Calculated properties

rhombohedral NaSbTe₂ (R3m); rMGGAC; hole mass (harmonic mean over directions): 0.521 m_e
Al4GaAs5 (I-4); vdW-DF3-opt1; hole mass (harmonic mean over directions): 0.200 m_e
ferroelectric NbLiO₃; GGA-PBEsol (remark: doubtful); hole mass (harmonic mean over directions): 1.849 m_e
cinnabar (HgS); r2SCAN+D3(BJ); hole mass (harmonic mean over directions): 1.194 m_e